Calculated properties

## vanadium dioxyfluoride (VO2F) (Pna2_1)
DFT-r2SCAN results
theoretical density: 3.45 g cm⁻³
energy relative to the most stable decomposition products: -7 meV per atom
cohesive energy (E_coh): 5.45 eV/atom

## α-bismuth oxide
a fit to the RPA's screening (on r²SCAN's bands) results
inverse range of the dielectric screening: 1.30 Å⁻¹

## BiCuSeCl2 (Cmcm)
r²SCAN+D4 results
average volume per atom: 22.9 Å³ per atom

## Mn4Se3S (P-6m2), transition: Néel
r²SCAN+rVV10 fit to orders results
T_N^MF (total-energy mapping): 712 K
paramagnetic Curie temperature θ_p by total-energy mapping of magnetic orders: -1013 K
spin-wave bandwidth (total-energy mapping method): 75 meV
magnon velocity from energy mapping: 34.5 km s⁻¹

## YbPd2Ge2 (I4/mmm)
DFT-r2SCAN results
plasma energy ħω_p (r2SCAN): 4.69 eV
ρ(300 K) for 8 nm × 8 nm wire from r2SCAN: 31.7 micro-ohm cm
electron-phonon resistivity at 77 K in the Ziman approximation: 5.65 micro-ohm cm
phonon-limited (1/ρ)(dρ/dT) at T = 300 K from r2SCAN: 0.35 % per K
r2SCAN Drude scattering time τ at 300 K: 8.1 fs
resistivity anisotropy ρ_max/ρ_min (r2SCAN): 1.49

## Ca3Al8B12 (P4/mmm), wavelength: 555, thickness: 10
PBEsol, for the best-conducting or the mean polarisation results
lowest plasmon excitation energy (polarization-averaged or polarized along the best-conducting direction): 16.55 eV

## NaMo2S4 (C2/m)
DFT-r2SCAN results
net magnetization: 0.00 μB per atom

## NaSc2BF2 (P-3m1)
DFT-r2SCAN results
formation energy from the elements: -1.99 eV/atom

## Li2MgIn3 (Pmma)
r²SCAN, for the best-conducting or the mean polarisation results
lowest plasmon excitation energy (polarization-averaged or polarized along the best-conducting direction): 11.53 eV

## Sc2BiSb (P4/mmm)
r²SCAN+rVV10 results
formation energy from the elements: -0.99 eV/atom

## Ba2MgCdTe4 (Pmc2_1), temperature: 300, bands: hse06, carriers: electrons, doping: 19
derived from HSE06 and from r²SCAN's bands fitted to HSE06's (with spin-orbit coupling) results
bandgap calculated with spin–orbit coupling (SOC): 1.84 eV

## NaLa3I4 (P-3m1)
DFT-r2SCAN results
formation energy from the elements: -1.27 eV/atom